PET-OMAD-S (machine-learned potential) run on hexagonal HfC in P63mc finished: formation energy = -0.39 eV atom⁻¹ [lab value: HfC (Fm-3m): formation enthalpy = -1.18 eV/atom (298 K)]
HSE06 run on triclinic In4P3As in P1, Pb_In center (site 1 of 4), 1 of 16 replaced finished: calculated largest gap near EF = 0.578 eV, calculated E_LUMO − E_HOMO = 0.000 eV
PBE run on cubic V6GeSi in Pm-3 finished: cell length a = 4.729 angstrom, theoretical density = 6.379 g/cm3, mean nearest-neighbor separation = 2.387 angstrom, average distance between Ge and its 12 nearest neighbours = 2.658 angstrom
HSE06 run on Sb2Se2Te in R-3m, sheet, 2 layers finished: calculated bandgap energy = 0.71 eV
HSE06@PBE run on orthorhombic Al3PSb2 in Imm2 finished: calculated bandgap energy = 1.49 eV
SevenNet-0 (machine-learned potential) run on hexagonal TiAs(11-20) surface in P63/mmc, 9.1 Å slab finished: surface formation energy = 1.16 J m-2
PBE run on TiC, slab cut parallel to the (001) plane, thickness ~11 Å, V replacing the outermost Ti atoms finished: density of states within about 0.2 eV of the Fermi energy = 0.300 states/eV per atom
PET-OMat-S (machine-learned potential) run on rhombohedral NiCo(11-20) surface in R-3m, 6.1 Å slab finished: surface formation energy = 2.45 J m-2
PBEsol run on trigonal Ge2SiC in P3m1 finished: density of states within about 0.4 eV of the Fermi energy = 0.185 states/eV per atom
PBEsol run on tetragonal Fe3P in I-4, neutral Fe_P center, 32-atom supercell finished: density of states within about 0.4 eV of the Fermi energy = 1.042 states/eV per atom, spin polarisation in the vicinity of the Fermi level = -13.35 %, total spin moment per cell = 40.13 μB, largest local spin magnetic moment μ_spin = 2.083 μB
PBE+D3(BJ) run on tetragonal Fe2AsI in P4mm, isolated sheet, 1 ML finished: cleavage energy Ecl = 0.65 J m-2
PBE run on hexagonal CoRh in P-6m2 finished: cell length a = 2.657 angstrom, lattice parameter c = 4.198 angstrom, theoretical density = 10.47 g/cm3, mean nearest-neighbor separation = 2.600 angstrom, minimum interatomic distance = 2.600 angstrom
PBEsol run on filled skutterudite Fe4NaSb12, Ni_Fe center, 25% Ni-doped finished: cell length a = 9.064 angstrom, average distance from the dopant site to its 6 nearest neighbors = 2.560 angstrom, relative variation of the volume per atom = -0.334 %
PBEsol run on TiS2, sheet finished: work function Φ = 5.75 eV
LDA run on monoclinic MnCdCl4 in C2/m, isolated sheet, 2L finished: largest local spin magnetic moment μ_spin = 4.300 μB
PBEsol run on CaIn2P2 in P63/mmc, (11-20) surface, 6.0 Å film finished: surface formation energy = 0.94 J m-2
PBE run on rhombohedral ZnHgSeTe(11-20) surface in R3m, 4.4 Å slab finished: surface formation energy = 0.06 J m-2
PBEsol run on Pt2Mo-type VNi2 in Immm finished: density of states within about 0.2 eV of the Fermi energy = 0.888 states/eV per atom, mean Fermi speed = 3.358 10⁵ m/s
PBEsol run on InSb3Se4Te2, isolated sheet finished: formation energy = -0.21 eV atom⁻¹
LDA run on Ga4TeSeS2, isolated sheet (remark: doubtful) finished: EA = 4.25 eV
LDA run on InGaSb2 in Pmn21, (100) surface, 6.6 Å film finished: EA = 4.63 eV
LDA (VWN) run on monoclinic MoTe2 finished: density of states within about 0.4 eV of the Fermi energy = 0.373 states/eV per atom
LDA run on tetragonal Zr2Cu in I4/mmm finished: density of states within about 0.2 eV of the Fermi energy = 0.650 states/eV per atom, mean Fermi speed = 3.930 10⁵ m/s
r2SCAN run on tetragonal ZrHfO4 in I41/a finished: calculated bandgap energy = 4.85 eV